Calculated properties

[r²SCAN with HSE06 band edges] Y6WO12 in R-3, C replacing O (C_{O}), 18f lattice site located at 0.04, 0.18, 0.89 (remark: further charges may be stable): ZPL (h⁺ capture at q = -2) = 2.36 eV, Franck-Condon shift d_FC for capture of a hole by a center of charge -2 = 0.93 eV, mean phonon energy ħω for hole capture at q = -2 = 57 meV, lower bound on the HR factor for hole capture at charge -2 = 16.4, classical activation barrier to radiationless hole capture at a centre of charge -2 = 0.54 eV, PL peak position for radiative hole capture by the -2 charge state = 1.42 eV
[HSE06 hybrid DFT] K2GeAs2 in Ibam, Sb replacing Ge (Sb_{Ge}): E(+/0) - E_VBM = 0.91 eV, E_CBM - E(+/0) = 0.66 eV, E(0/-) - E_VBM = 1.39 eV, E_CBM - E(0/-) = 0.19 eV
[r²SCAN+rVV10] SbSiSe3 (10-14) in R-3, terminated by Se over Se, Sb and Si: direction-averaged surface stress (tensile positive) = 0.4 N/m
[HSE06 hybrid DFT] h-BN in P63/mmc, B on N's site next to interstitial H: E(+/0) - E_VBM = 0.93 eV, E_CBM - E(+/0) = 4.62 eV, E(0/-) - E_VBM = 2.79 eV, E_CBM - E(0/-) = 2.76 eV
[r²SCAN+rVV10] Cu2HgSnTe2S2 in I-42m, disordered solid solution: heat of formation = -0.24 eV atom⁻¹
[HSE06 hybrid DFT] rutile SnO2 in P42/mnm, F on O's site next to a vacancy of Sn (remark: F_O–v_Sn(+2) can rearrange into a lower defect; the host may rearrange around F_O–v_Sn(+2); a lower state of F_O–v_Sn(+2) may be missing; F_O–v_Sn can rearrange into a lower defect; v_Sn(0) can rearrange into a lower defect; the host may rearrange around v_Sn(0); v_Sn can rearrange into a lower defect): association energy (positive if bound) for F_{O}⁺ + V_{Sn}⁰ + h⁺ ⇌ (F_{O}–V_{Sn})²⁺ = 2.46 eV
[r2SCAN meta-GGA] NdAgPb (0001) in P6_3mc, terminated by Nd over Pb: workfunction = 2.91 eV
[r2SCAN meta-GGA] Sc6IrO12 (10-11) in R-3, terminated by 2 O over Sc: E_surf = 1.48 J/m2
[r²SCAN with HSE06 band edges] BaGeSi3O9 in P-6c2, H interstitial defect (H_{i}): E(+/-) - E_VBM = 4.26 eV, E_CBM - E(+/-) = 1.74 eV
[r2SCAN meta-GGA] YZnGa (10-10) in P6_3/mmc, terminated by ZnGa over 2 Y: outward displacement of the outermost Zn atoms relative to the slab centre = 0.10 angstrom, outward displacement of the outermost Ga atoms relative to the slab centre = 0.06 angstrom
[r²SCAN with HSE06 band edges] Ba5Re3O15Cl in P6_3cm, O vacancy (V_{O}), crystallographic site 12d, x/a = 0.13, y/b = 0.39, z/c = 0.94 (remark: further charges may be stable): free-to-bound emission linewidth at 300 K (hole capture in charge state +1) = 0.69 eV
[HSE06 hybrid DFT] caesium tetrachlorogallate (100) in Pnma, terminated by Cl over Cs, from the bulk band edges: electron affinity = 1.90 eV
[HSE06 hybrid DFT] ScInF4 in C2/c, interstitial H (remark: further charges may be stable): E(+/-) - E_VBM = 1.83 eV, E_CBM - E(+/-) = 1.85 eV
[r²SCAN+rVV10 with HSE06 band edges] BiCuO2 in P2_1/m, H interstitial defect (H_{i}): ZPL (h⁺ capture at q = -1) = 1.34 eV, Franck-Condon shift d_FC for capture of a hole by a center of charge -1 = 0.48 eV, mean phonon energy ħω for hole capture at q = -1 = 65 meV, lower bound on the HR factor for hole capture at charge -1 = 7.3, classical activation barrier to radiationless hole capture at a centre of charge -1 = 0.39 eV, PL peak position for radiative hole capture by the -1 charge state = 0.87 eV
[r2SCAN meta-GGA] FeCo6Al5 (021) in Cmmm, terminated by Al over Co, Al, Co, Al, Co and Fe and, on the other side, terminated by Co over Al, Co, Al, Co and Fe: mean surface excess energy per unit area = 2.70 J/m2, mean tensile surface stress averaged over in-plane directions = 1.6 N/m
[RPA+ on r²SCAN's orbitals] SiGe, Ni migration by the interstitial mechanism, ordered zinc-blende, charge 0: 3D migration barrier = 0.32 eV